DFT results

TM run on TiVRh in P2/c, no. 13, at 20 GPa finished: computed band gap Eg = 0.00 eV
WC run on Mn2Pt3Al in P4mm finished: mean density of states in a window of roughly ±0.2 eV centred on EF = 0.604 states/eV per atom, spin polarization near the Fermi level = 25.65 %, max. atomic spin moment ms = 3.493 Bohr magnetons